Simulation summary

DFT (LDA) gives Si substituting for Al (site 3 of 3) in GaAl3O6 in R3 (16.7% Si) (remark: doubtful) a net μ_spin per cell of 0.438 μ_B and a largest atomic spin magnetic moment of 0.151 μ_B.

DFT (PBE) gives LuAu₂In in Fm3̄m a formation energy from the elements of -0.67 eV/atom.

DFT (PBE) predicts that the B20 PtAl(001) surface (9.8-Å-thick slab) has an E_surf of 1.40 J/m².

DFT (LDA) gives Nb₂Cr₂CN in P4mm an average DOS within approximately ±0.2 eV of the Fermi level of 0.429 states/eV per atom.

In the lab, GaP0.5As0.5 (alloy, F-43m) shows a smallest direct gap of 2.04 eV (polycrystal, 1e+17 carriers per cm³, 300 K, electroreflectance). HSE06@PBE gives the Ga₂PAs(100) surface in Pmn2₁ (7.9-Å-thick slab) a theoretical direct gap Eg,dir of 1.789 eV.

DFT (LDA) gives the V₃B₂(100) surface in P4/mbm (8.5-Å-thick slab) (remark: doubtful: it includes the strain energy of another functional's geometry) an E_surf of 4.49 J/m².

HSE06@PBE predicts that an ultrathin sheet of PbBrI in P3m1 (number of layers: 1) has a theoretical direct gap Eg,dir of 3.847 eV.

GFN1-xTB (tight binding) gives SiGe5 in I-4m2 a theoretical width of the largest electronic gap close to EF of 0.206 eV and a theoretical ε(lowest unoccupied) − ε(highest occupied) of 0.206 eV.